Computed values

[HSE06 on r²SCAN geometries] an extra Na atom in amorphous AlN, charge +1, mean over cells (remark: not checked against measurements; a learned potential made the glass; a lower path may be missing): Em for migration 10 Å away from the lowest-energy site = 3.13 eV
[HSE06 on r²SCAN geometries] Cu atom inserted into amorphous HfO2, in charge state +1, mean value across supercells (remark: not checked against measurements; a learned potential made the glass; a lower path may be missing): Em for migration 10 Å away from the lowest-energy site = 2.34 eV
[r²SCAN] interstitial La impurity in a-Si:H with hydrogen concentration of 10 at.%, in charge state +1, mean value across supercells (remark: not checked against measurements; a learned potential made the glass; a saddle is unconfirmed; a lower path may be missing; may be too low, as a lower state was found): Em for migration 10 Å away from the lowest-energy site = 2.83 eV
[DD-PBE0 on r²SCAN geometries] Cu atom inserted into amorphous MgSiO3, in charge state +1, mean value across supercells (remark: not checked against measurements; a learned potential made the glass): Em for migration 10 Å away from the lowest-energy site = 1.79 eV
[r²SCAN+rVV10 on r²SCAN geometries] an extra Mo atom in organosilicate glass (SiCOH) with CH2 as a quarter of its bridges, charge 0, mean over cells (remark: not checked against measurements; the glass is a bond-switching model; an electronic state is unsure; a lower path may be missing): Em for migration 10 Å away from the lowest-energy site = 3.07 eV
[r²SCAN+rVV10 on r²SCAN geometries] an extra K atom in amorphous Zr2Al2O7, charge +1, mean over cells (remark: not checked against measurements; a learned potential made the glass; a lower path may be missing): Em for migration 10 Å away from the lowest-energy site = 3.75 eV
[r²SCAN+rVV10 on r²SCAN geometries] interstitial Ni atom in amorphous hydrogenated silicon carbonitride, a-SiCN:H, containing 39 at.% H, in charge state 0, mean value across supercells (remark: not checked against measurements; the glass is a bond-switching model; a saddle is unconfirmed): Em for migration 10 Å away from the lowest-energy site = 1.72 eV
[r²SCAN+rVV10 on r²SCAN geometries] an extra Ru atom in amorphous HfO2, charge +2, mean over cells (remark: not checked against measurements; a learned potential made the glass; a lower path may be missing; a saddle is unconfirmed; an electronic state is unsure): Em for migration 10 Å away from the lowest-energy site = 3.48 eV
[r²SCAN+rVV10 on r²SCAN geometries] K atom inserted into amorphous In2O3, in charge state +1, mean value across supercells (remark: not checked against measurements; a learned potential made the glass): Em for migration 10 Å away from the lowest-energy site = 3.09 eV
[HSE06 on r²SCAN geometries] an extra Zn atom in organosilicate glass (SiCOH) with one methyl group to each Si, charge 0, mean over cells (remark: not checked against measurements; the glass is a bond-switching model; a lower path may be missing): Em for migration 10 Å away from the lowest-energy site = 1.41 eV
[r²SCAN] Cu atom inserted into amorphous Ga2O3, in charge state +2, mean value across supercells (remark: not checked against measurements; a learned potential made the glass; a lower path may be missing): Em for migration 10 Å away from the lowest-energy site = 3.15 eV
[r²SCAN+rVV10 on r²SCAN geometries] Ni_i in a-SiN:H ([H] = 20 at.%), in charge state 0, mean value across supercells (remark: not checked against measurements; the glass is a bond-switching model): Em for migration 10 Å away from the lowest-energy site = 2.17 eV
[HSE06 on r²SCAN geometries] Cu atom inserted into amorphous La2Si2O7, in charge state 0, mean value across supercells (remark: not checked against measurements; a learned potential made the glass; charge or spin leaves the guest in some cells): Em for migration 10 Å away from the lowest-energy site = 1.68 eV
[DD-PBE0 on r²SCAN geometries] one extra Na atom in amorphous SiC:H containing 42% H, in charge state +1, mean value across supercells (remark: not checked against measurements; the glass is a bond-switching model): Em for migration 10 Å away from the lowest-energy site = 0.73 eV
[r²SCAN+rVV10 on r²SCAN geometries] Al atom inserted into amorphous LaAlO3, in charge state +1, mean value across supercells (remark: not checked against measurements; a learned potential made the glass; a saddle is unconfirmed): Em for migration 10 Å away from the lowest-energy site = 3.46 eV
[PBEsol on r²SCAN geometries] one extra Li atom in a BPSG network with three B and two P to every 14 Si, in charge state +1, mean value across supercells (remark: not checked against measurements; the glass is a bond-switching model): Em for migration 10 Å away from the lowest-energy site = 1.40 eV
[HSE06 on r²SCAN geometries] excess Li atom dissolved in fluorosilicate glass (SiOF) at 7% F, in charge state +1, mean value across supercells (remark: not checked against measurements; the glass is a bond-switching model): Em for migration 10 Å away from the lowest-energy site = 0.68 eV
[PBEsol on r²SCAN geometries] an extra Co atom in amorphous HfO2, charge 0, mean over cells (remark: not checked against measurements; a learned potential made the glass; an electronic state is unsure; a lower path may be missing): Em for migration 10 Å away from the lowest-energy site = 1.84 eV
[HSE06 on r²SCAN geometries] Li atom inserted into amorphous Al2O3, in charge state +1, mean value across supercells (remark: not checked against measurements; a learned potential made the glass): Em for migration 10 Å away from the lowest-energy site = 1.92 eV
[r²SCAN+rVV10 on r²SCAN geometries] extra ruthenium atom in H-free silicon oxycarbide glass containing 9% C, in charge state 0, mean value across supercells (remark: not checked against measurements; the glass is a bond-switching model; an electronic state is unsure; a saddle is unconfirmed): Em for migration 10 Å away from the lowest-energy site = 3.00 eV
[DD-PBE0 on r²SCAN geometries] an extra In atom in amorphous Ta2O5, charge +3, mean over cells (remark: not checked against measurements; a learned potential made the glass): Em for migration 10 Å away from the lowest-energy site = 2.11 eV
[r²SCAN+rVV10 on r²SCAN geometries] an extra Na atom in amorphous Al2O3, charge +1, mean over cells (remark: not checked against measurements; a learned potential made the glass; a lower path may be missing): Em for migration 10 Å away from the lowest-energy site = 2.83 eV
[DD-PBE0 on r²SCAN geometries] Cs_i in a-SiN:H ([H] = 20 at.%), in charge state +1, mean value across supercells (remark: not checked against measurements; the glass is a bond-switching model; the guest binds to a flaw of the glass in some cells): Em for migration 10 Å away from the lowest-energy site = 4.92 eV
[r²SCAN] an extra In atom in amorphous sp²-bonded BN, charge +1, mean over cells (remark: not checked against measurements; the glass is a bond-switching model): Em for migration 10 Å away from the lowest-energy site = 3.83 eV